Calculated properties

formula  symmetry  case  method  remark  result
AgLiC2 (11-20) surface  P-6m2, #187  9.4 Å thick film  DFT-LDA  -  IP 6.20 eV
HfSnPtSe6  -  V substituting for Sn in a sheet, 1 in 4  DFT (r2SCAN)  -  EA 5.67 eV
RbCs3Br4  Cmmm, #65  Te_Br (next to 5 Cs and 1 Rb), site fraction 1/16  DFT (r2SCAN)  -  calculated width of the largest electronic gap close to E_F 2.833 eV; calculated energy of the lowest unoccupied state relative to the highest occupied state 0.609 eV
berndtite (stannic sulfide)  P-3m1, #164  Au_Sn, site fraction 1/9  DD-RSH-CAM  -  calculated energy of the lowest unoccupied state relative to the highest occupied state 0.000 eV
Ag5Au4 (100) surface  I4/mmm, #139  8.6 Å thick film  DFT-LDA  -  electronic DOS in a window of about ±0.2 eV centered on the Fermi energy 0.301 states/eV per atom
Al2AgAu2Sr  P-3m1, #164  -  PET-OMat-S (machine-learned potential)  -  V/N 21.6 Å^3/atom
skutterudite iridium triphosphide  -  Pb_P, site fraction 1/24  DFT (PBEsol)  -  substitution energy 3.05 eV
Cu5P2  Ibam, #72  -  PET-OMAD-S (machine-learned potential)  -  V/N 12.1 Å^3/atom
NiPtO2  -  (11-20) thin film, thickness: approx. 7 Å, indexing: ordered cell, substitution: Co for outermost Ni  hybrid DFT (HSE06)  -  calculated band-gap energy 0.00 eV
Cd5Mg3S6Se2  Cm, #8  -  DFT-LDA  -  calculated width of the largest electronic gap close to E_F 1.240 eV; calculated energy of the lowest unoccupied state relative to the highest occupied state 1.240 eV
Bi3AsSe3  P21/m, #11  -  hybrid DFT (HSE06)  -  V/N 31.0 Å^3/atom
Sn2TaHfS8  C2/m, #12  In_Sn, site fraction 1/4  OFR2  -  electronic DOS in a window of about ±0.4 eV centered on the Fermi energy 0.348 states/eV per atom
infinite-layer CuSrO2  P4/mmm, #123  Mo_Sr, site fraction 1/8  r2SCAN+D3(BJ)  doubtful  substitution energy 2.91 eV
RbTl2F7  Cmmm  -  DFT (r2SCAN)  doubtful  directional harmonic mean hole mass ⟨1/m_h*⟩⁻¹ 2.814 m_0
Ga2In2PSb3 (11-20) surface  P3m1, #156  10.8 Å thick film  DFT (r2SCAN)  -  mean nearest-neighbour distance 2.577 Å; z_max − z_min of the slab's atomic positions 9.748 Å; shortest interatomic contact 2.282 Å
Li3K5O4  P-43m, #215  -  DFT (r2SCAN)  -  V/N 17.6 Å^3/atom
Sc4CaSe5  C2/m, #12  V_Se^{×} (next to 6 Sc), 30-atom cell, μ_i = μ_i(pure element)  OFR2  doubtful: it includes the strain energy of another functional's geometry  energy of formation 4.11 eV
Ga4Au3RhCa2  P-4m2, #115  Rh_Au^{×} (5-fold site), 30-atom cell, μ_i = μ_i(pure element)  BEEF-vdW  doubtful: it includes the strain energy of another functional's geometry  energy of formation -0.58 eV
Rh12NbHf3  Im-3m, #229  -  DFT (PBEsol)  -  formation energy per atom -0.71 eV atom⁻¹
Al2SiS  I-42d, #122  -  MACE-MPA-0 (machine-learned potential)  -  V/N 21.7 Å^3/atom
diamond (carbon)  -  O_i^{×}, 54-atom cell, μ_i = μ_i(pure element)  MACE-MPA-0 (machine-learned potential)  -  energy of formation 8.72 eV
In3ZnBa (100) surface  I4mm, #107  9.4 Å thick film  hybrid DFT (HSE06)  -  calculated band-gap energy 0.00 eV
GaRhRuTa (100) surface  I-4m2, #119  6.2 Å thick film  DFT (PBEsol)  -  electronic DOS in a window of about ±0.2 eV centered on the Fermi energy 0.904 states/eV per atom
YFBr2  P63/mmc, #194  isolated sheet, 3-layer-thick film  rSCAN  -  calculated band-gap energy 4.42 eV